DFT results

Heusler NbNi2Ga (Fm-3m) by DFT (r2SCAN) → density of electronic states g(E) within roughly 0.4 eV on either side of the Fermi level 0.610 states/eV per atom